Simulation summary

r²SCAN run on Ca6Ag5Si (Cmmm) finished: volume = 24.6 Å³/atom
r2SCAN+rVV10 run on Tl3TeBr7 (Cm) finished: volume = 36.2 Å³/atom
r²SCAN run on Sr3Rh2Zn9 (Immm) finished: volume = 19.7 Å³/atom
r²SCAN run on CaNi3CuB (P6/mmm) finished: volume = 12.5 Å³/atom
r²SCAN run on ScZrNi2 (Amm2) finished: volume = 16.4 Å³/atom
r2SCAN+rVV10 run on Ca3Sb2F (Pnma) finished: volume = 26.5 Å³/atom
r2SCAN+rVV10 run on AuSbBr4 (C2/c) finished: volume = 36.4 Å³/atom
r2SCAN+rVV10 run on C30H28N2NiS4 (P-1) finished: volume = 10.1 Å³/atom
r2SCAN+rVV10 run on CaLaBi (I4/mmm) finished: volume = 33.1 Å³/atom
r²SCAN run on Na3MnTi2S6 (P-1) finished: volume = 18.7 Å³/atom
r²SCAN run on Ti2SnS (R3m) finished: volume = 17.6 Å³/atom
r2SCAN+U run on Na6CoCl8 (R-3m) finished: volume = 22.9 Å³/atom
r²SCAN run on Sc2Co2In (Immm) finished: volume = 17.1 Å³/atom
r²SCAN run on SrHf3N4 (P63/mmc) finished: volume = 12.8 Å³/atom
r2SCAN+rVV10 run on CsPbSeF (R-3m) finished: volume = 31.3 Å³/atom
r2SCAN+rVV10 run on CaSiCl (R-3m) finished: volume = 24.1 Å³/atom